With HSE06 ΔSCF, we obtain for an O atom (bonded to 2 Al at 1.82 to 1.91 Å, 1 In at 2.16 Å and 1 Zn at 2.18 Å; 2.5 Å from the defect's centre; 0.6 Å into the amorphous Al2O3 from the interface) at an O vacancy (charge +2; 0.4 Å into the amorphous Al2O3 from the interface) in a stack of amorphous Al2O3 on an amorphous In3GaZn2O8 substrate (remark: atoms' shifts narrowly missed their lab check; one small model of the interface; includes a wider rearrangement of the stack) a change in the same atom's O 1s binding energy on introducing the defect of 0.50 eV.